Within rev-vdW-DF2, the reaction Rh(Me-amd)(CO)2* + O* → Rh(CH3NC(CH3)NCH2)(CO)2* + OH* on Rh(111) precovered with 10.2 O per nm² (1.57 nm² cell, Me-amd: N,N'-dimethylacetamidinate) (remark: this method missed its lab check on clean surfaces' barriers; the barrier may be too high, as the path starts above the reactants' lowest state) is found to have an activation energy Ea (reference: reactants adsorbed separately) of 1.28 eV.